Crystal & Symmetry & System & Method & Remark & Result \\
\hline
BeSe & F-43m, no. 216 & [100] tensile deformation with full transverse and shear relaxation & r2SCAN & - & energy relative to the unstrained structure at 1% tensile strain 0.6 meV/atom; energy relative to the unstrained structure at 2.5% tensile strain 3.6 meV/atom; energy relative to the unstrained structure at 5% tensile strain 14.3 meV/atom; energy relative to the unstrained structure at 7.5% tensile strain 32.3 meV/atom; energy relative to the unstrained structure at 10% tensile strain 57.4 meV/atom; energy relative to the unstrained structure at 12.5% tensile strain 89.5 meV/atom \\
ZnSe & F-43m, no. 216 & Na_Zn at the perfect screw dislocation, Burgers vector 1/2⟨110⟩, line along ⟨110⟩, lowest-energy core found, one defect per 16.0 Å of dislocation line & dielectric-dependent r2SCAN hybrid on r2SCAN geometries & the same calculation in r2SCAN missed its lab check in Si; the core shifts or is rebuilt, so it depends on the defects' spacing & binding energy to the dislocation in charge state -1 (positive = attractive) 0.90 eV \\
IrAl3 & P6_3/mmc, no. 194 & V(Ir)–N(i) & RPBE + defect scattering theory & not checked against measurements; the lattice has imaginary phonons in one or more functionals; a host atom left its site as it relaxed; may depend on the cell's size & orientationally averaged specific residual resistivity (dilute limit) 77.6 μΩ cm per at.% \\
bare Ir(111) & - & ordered monolayer of the carboxylic acid C5H10O2 (R-COOH → RCOO* + ½ H2, R = butyl), 3.93 molecules per nm², 1 per cell & r2SCAN+rVV10 on rev-vdW-DF2 geometries & not checked against measurements; a thicker slab probably binds a little more strongly & monolayer formation energy per molecule from the uncoated substrate and the vapor (negative values favorable) -1.20 eV \\
monoclinic HfO2(001) after amination, with bridge-bonded NH2 at 3.8 nm⁻² and bridge-bonded OH at 3.8 nm⁻² & - & surface O atom (bonded to 2 Hf; accepting an H bond from N; 0.9 Å below the adsorbate-free surface's top heavy atom) beside reacted Hf(NMe2)4 (turned into C8H25HfN4 (with H from the slab, on N and O)), adsorption density 0.95 nm⁻² & PBEsol ΔSCF on r2SCAN+rVV10 geometries & its lab check passed, but had no case like this; the surface is metastable, as it has a lower form; other products may be lower & O 1s core ionization energy (relative to the vacuum level of the surface with no adsorbate, calibrated using one experimental peak) 534.01 eV; XPS chemical shift of O 1s from the substrate component -0.80 eV \\
intermediate formed during Al–O scission of the Al2O3 model cluster AlCl2(H2O)-OAl(OH)2(H2O) by aqueous HCl & - & 3 further explicit waters, etchant at 1 mol/L, its parts already together, a path on which the metal first binds the new group; at this point: with the bond whole and a new group other than water on the metal & B3LYP-D4/C-PCM & - & Al(central)–O(leaving) bond length 1.906 Å \\
amorphous indium gallium zinc oxide with an atomic ratio of In:Ga:Zn = 1:3:6 & - & O atom (neighbours Ga at 1.83 Å (which has 4 O), Zn at 1.93 Å (4 O), Zn at 1.98 Å (4 O); 2.61 Å from the defect) at interstitial H (charge -1; as H on metal; nearest metals Ga at 1.6 Å, Ga at 2.0 Å, Ga at 2.9 Å, In at 3.0 Å and Zn at 3.3 Å) & r2SCAN & such values missed their lab check; a learned potential made the glass; usually not the lowest form at this charge & ¹⁷O QCC (C_Q) 5.78 MHz; quadrupolar asymmetry parameter η_Q 0.37 \\
adsorbed CH3CH2CH on the Al-terminated ZrAl3(110) slab in the D0₂₃ structure & - & - & optB88-vdW//rev-vdW-DF2 & the same calculation in rev-vdW-DF2 missed its lab check & ΔE_form (ref. CH4(g) and H2(g)) 1.56 eV \\
Mn cluster with 5 atoms on Ta(110) & - & adsorbed without reacting with the surface & r2SCAN+rVV10 & this method missed its lab check; its magnetic state differs between methods & energy difference between heaped or upright and flat-lying structures (former minus latter) 1.31 eV \\
O vacancy near the interface of amorphous SiO2 on monolayer MoS2 & - & 8.0 Å into the amorphous SiO2 from interface 1, total charge 0, reaction: Si-Si + a free H atom → Si• + H-Si, or a bridge of H & HSE06+D3(BJ) & one path at one site in one model; may include a change elsewhere in the stack; not checked against measurements & activation barrier in the forward direction 0.05 eV; barrier height for the reverse reaction 1.61 eV; reaction energy (negative = exothermic) -1.56 eV \\
O vacancy near an interface of the Hf0.5Zr0.5O2/SiO2/Si(001) stack & - & 2.7 Å into the amorphous Hf0.5Zr0.5O2 from interface 2, the first interface of SiO2 with Hf0.5Zr0.5O2, at a site bonded to 1 Hf + 2 Zr & TASK & one site in one model; one charge is only metastable; includes a wider rearrangement of the stack; not converged with the cell's size; a lower structure may be missing; the same calculation in HSE06 missed its lab check & Fermi energy relative to the Si VBM at which charge states +2 and +1 are equally stable 1.29 eV; Fermi energy relative to the Si VBM at which charge states +2 and 0 are equally stable 1.01 eV \\
clean GaN(10-10) surface & - & ordered monolayer of the thiol C11H25NS (R-SH → RS* + H*, R = 11-aminoundecyl, H* on a surface anion), 3.04 molecules/nm², 1 per cell & r2SCAN+rVV10 on rev-vdW-DF2 geometries & this kind of calculation missed its lab check; such changes were mostly too negative & work function shift ΔΦ on coating (vacuum-level step, excluding band bending) -0.93 eV \\
3-layer stack of α-In2Se3-type In2S3 (fourfold side down) in AbBcA BcCaB CaAbC stacking & - & stacking order: bottom → top, anions: uppercase & r2SCAN+rVV10 & not checked against measurements; rough, as the gap is nearly or fully closed & interlayer binding energy per interface 16.71 meV/Å²; electrostatic potential step Δφ across the slab (vacuum above minus below) -3476.4 mV; 2D electric polarization along the upward surface normal -30.781 pC/m \\
rhombohedral LaAlO3 & R-3c & Bi on Al's site, net spin 1 μB at charge +1 and 0 μB at charge 0 & r2SCAN + one-dimensional multiphonon theory with HSE06 coupling & one charge is never the lowest (negative U); other routes probably dominate; such values missed their lab check badly, and real capture can be far faster & electron capture cross-section σ_n at 300 K via direct multiphonon emission, defect charge q = +1 before capture 1.9e-21 cm² \\
(101) surface of α-cristobalite SiO2 bearing 2.4 trimethylsiloxy and 2.4 OH groups per square nanometer & - & N atom (in a molecule with no bond to the surface; bonded to 2 C and Sn; one of 3 alike) of intact adsorbed Sn(NMe2)4, adsorption density 0.61 nm⁻² & r2SCAN+rVV10 & one of several forms of this termination; at best metastable, as a reacted form is lower & shortest N–C bond length 1.44 Å; largest bond length d(N–C) 1.45 Å; internuclear distance of the nitrogen-tin bond 2.04 Å; height above the topmost non-hydrogen atom of the adsorbate-free surface 2.2 Å \\
amorphous indium gallium zinc oxide with an atomic ratio of In:Ga:Zn = 3:1:2 & - & O atom (bonded to 1 In and 2 Ga; 3.21 Å from the defect) at interstitial H (charge +1; as a hydroxyl; nearest metals Zn at 2.4 Å, Zn at 2.5 Å, Zn at 2.7 Å, Zn at 2.8 Å and Ga at 3.1 Å) & HSE06 on r2SCAN geometries & such values missed their lab check; a learned potential made the glass & ¹⁷O QCC (C_Q) 5.90 MHz \\
perfect crystal of hcp Ru & - & loaded normal to the (21-30) plane at 0 K, laterally constrained and unsheared, in its minimal cell (no slip allowed) & r2SCAN & not checked against measurements & ideal strength in tension, taken as the highest normal stress 46.1 GPa \\
TiZrPb2O6 & R3m, no. 160 & Re(Zr) defect & HSE06 & - & zero-phonon transition energy for electron capture by the q = +3 defect 2.08 eV; relaxation energy E_rel (electron capture, initial charge +3) 0.80 eV; avg. phonon energy (e⁻ capture at q = +3) 77 meV; classical electron capture barrier for charge state +3 0.50 eV; peak emission energy E_em for electron capture at charge +3 (if radiative) 1.27 eV; emission FWHM at 300 K for electron capture in charge state +3 0.62 eV \\
vitreous As2Se3 & - & one CH4 molecule, at the transition state in the bottleneck of one simulation cell, centered 1.76 Å from the nearest atom of the unperturbed glass, shortest contact H···As 2.49 Å & r2SCAN+rVV10 & a learned potential made the glass; one of the path's saddles is unconfirmed, so the barrier may be too low; a lower path may be missing & 13th highest harmonic vibrational wavenumber of the guest in the rigid glass 210 cm⁻¹; 14th highest harmonic vibrational wavenumber of the guest in the rigid glass 170 cm⁻¹ \\
bare (001) facet of the β polymorph of Mo2N & - & ordered monolayer of the thiol C8H18S (R-SH → RS* + ½ H2, R = octyl), 3.69 molecules/nm², 2 per cell & rev-vdW-DF2 & not checked against measurements; r2SCAN+rVV10's magnetism here may be an artefact; the uncoated surface has a lower, rebuilt form & monolayer formation energy per molecule from the uncoated substrate and the vapor (negative values favorable) -2.76 eV; area-normalised energy of reaction between the uncoated substrate and the vapour (negative when exothermic) -10.2 eV/nm² \\
N–O bond scission of NO* to N* + O* over the Si/Ti termination of Ti5Si3(0001) & - & - & RPBE//rev-vdW-DF2 & the program warned about an electronic state & E_a from the adsorbed reactant 0.07 eV \\
the aqueous cleavage of the Hf-O bond of Hf(OH)3-OZr(OH)3 (a cluster model of doped or mixed HfO2) by HF with H3O⁺ & - & 3 further explicit waters, etchant at 1 mol/L, its parts already together, a second alternative to the lowest path found, a path on which the metal first binds the new group & ωB97M-V/SMD//B3LYP-D4 & this method missed its lab check; the metal has fewer neighbors than in many solids, so may react far more easily than its film; the metal may hold too few waters; ωB97M-V's barriers on metals are below measured ones; forms with a further bridge, which can be much lower, were left out & ΔG‡ at 25 °C (maximum rise in G from the reactants or any prior minimum) 60.2 kJ/mol \\
reaction HCl* + O* → OH* + Cl* on Al/Cu-terminated η2-CuAl(001) (axes b < c < a) & - & - & harmonic transition-state theory on optB88-vdW//rev-vdW-DF2 & the same calculation in rev-vdW-DF2 missed its lab check on barriers & base-10 logarithm of the per-site forward rate constant in s⁻¹ at 200 °C and unit coverages 11.8; base-10 logarithm of the per-site forward rate constant in s⁻¹ at 300 °C and unit coverages 12.0; base-10 logarithm of the per-site forward rate constant in s⁻¹ at 400 °C and unit coverages 12.2; log10(k_rev/s⁻¹) at 300 °C, per site at unit coverages -0.6 \\
α-Al2O3 & - & Mg(Al)–Mg(Al), most stable geometry for each charge state & HSEsol & the supercell may bias an open shell's anisotropy; not checked against measurements & lowest principal elastic dipole moment at charge 0 (positive sign: defect expands the lattice) 9.9 eV; intermediate principal elastic dipole component, charge 0 (sign convention: positive = expansive) 18.2 eV; highest principal component of the elastic dipole tensor, P_max (charge state 0, positive for expansion of the host) 20.8 eV \\
rutile SnO2 & P42/mnm & Al on Sn's site next to N on O's site, charge +4, C1 symmetry, local vibrational mode: the highest of 6 found about its light atoms & r2SCAN & its lab check passed, but had no case like this; the defect has a further local mode, which wasn't calculated & harmonic frequency 1275 cm⁻¹; ν̃_harm (¹⁴N → ¹⁵N at the defect's N) 1253 cm⁻¹; harmonic vibrational frequency with ¹⁸O substituted for ¹⁶O at an O site 1.26 Å from the defect N atom 1252 cm⁻¹ \\
3C-SiC & F-43m & P on Si's site next to a vacancy of C, 3C polytype, charge +2, spin 1/2, about C3v symmetry, nucleus: Si with 3 C at 1.84 to 1.86 Å, 3.27 Å from the atom with the most spin, mean of 3 alike & DD-PBE0 on HSE06 geometries & - & Voronoi atomic spin population ρ 0.080 electrons \\
interstitial oxygen close to the interface of o-Hf0.5Zr0.5O2(100) with amorphous SiO2 & - & 0.1 Å into the orthorhombic Hf0.5Zr0.5O2 from interface 1, bonded to 2 Hf + 1 Zr at charge +1, bonded to 1 Hf + 1 Si + 1 Zr at charge -2 & TASK & one site in one model; a metastable level in HSE06; the defect moves or rebonds away from this site; the same calculation in HSE06 missed its lab check & E(0/-1) − E_v, orthorhombic Hf0.5Zr0.5O2 1.71 eV; E(-1/-2) − E_v, orthorhombic Hf0.5Zr0.5O2 0.57 eV \\
stibnite (Sb2S3) & - & Si(i) defect, atoms exchanged with reservoirs of the pure elements & r2SCAN+rVV10 with HSE06 band edges & a lower state may be missing; not checked against measurements & formation energy for E_F in the middle of the band gap -0.23 eV; most stable charge state with the Fermi level at midgap 2 e \\
ZrHfO4 & Pc, no. 7 & Pt(Hf) defect, polar orthorhombic phase, Hf and Zr in alternate (001) planes, charge -3, spin 1/2, about C1 symmetry, nucleus: Zr with 7 O at 2.07 to 2.32 Å, 3.9 Å from the atom with the most spin & PBEsol on HSE06 geometries & not checked against measurements; this charge is never the stable one; the sign means little, as η is near 1 & ⁹¹Zr nuclear quadrupole coupling constant (NQCC) 23.3 MHz \\
β-Si3N4(0001) surface with 6.0 NH2 and 6.0 NH groups per nm² & - & C atom (in a molecule with no bond to the surface; bonded to 3 H and C; one of 3 alike) of intact adsorbed (2,4-dimethylpentadienyl)(ethylcyclopentadienyl)ruthenium, adsorption density 0.67 nm⁻² & r2SCAN ΔSCF on r2SCAN+rVV10 geometries & its lab check passed, but had no case like this & C 1s core ionization energy (relative to the vacuum level of the surface with no adsorbate, calibrated using one experimental peak) 289.77 eV \\
reaction H2* → 2 H* on Al-terminated Al3Ti(110) precovered with 21.4 H per nm² & - & slab cell with a surface area of 1.4 nm² & optB88-vdW//rev-vdW-DF2 & the same calculation in rev-vdW-DF2 missed its lab check on clean surfaces' barriers; the barrier may be too high, as the path starts above the reactants' lowest state; the layer rearranges into a higher form than its reference, and a lower one may exist; DFT didn't follow the whole path & E_a from the adsorbed reactant 1.64 eV; saddle-point energy with respect to the gaseous reactant 1.54 eV \\
Mo3Si & Pm-3n, no. 223 & freestanding 0.92 nm (100) film, 7-atomic-layer film at 300 K, mixed Mo–Si termination at each surface, current flow along the less conducting <100> direction in the film plane, from atomic-sphere projection weights & r2SCAN & - & ballistic conductance projected onto layer 7 from the top (Mo + Si), normalized to the total 22.3 % \\